With TASK, we obtain for Mo_Al near the interface of monolayer MoS₂ capped with amorphous Al₂O₃ (a-Al₂O₃ side, 2.3 Å from interface 1, site with 4 O nearest neighbors) (remark: one site in one model; one charge is only metastable; includes a wider rearrangement of the stack; not converged with the cell's size; a broken-symmetry spin state; its depth differs with its charge; the same calculation in HSE06 missed its lab check) an ε(0/-1) − E_VBM (monolayer MoS₂) of 3.19 eV.
With HSE06+D3(BJ), we obtain for interstitially incorporated O close to where an amorphous HfO₂ film meets a single layer of MoS₂ (0.1 Å into the monolayer MoS2 from interface 1, bonded to 1 S at charge 0, bonded to 1 H + 1 Hf at charge -2) (remark: one site in one model; the defect moves or rebonds away from this site; this method missed its lab check) an ε(0/-2) − E_VBM (monolayer MoS₂) of 1.61 eV, a (0/-2) thermodynamic charge transition level referenced to the conduction-band minimum of monolayer MoS₂, positive downward of 0.51 eV, a (0/-2) charge transition level above the a-HfO₂ VBM of 2.43 eV and a conduction band minimum of amorphous HfO₂ minus the (0/-2) charge transition level of 3.13 eV.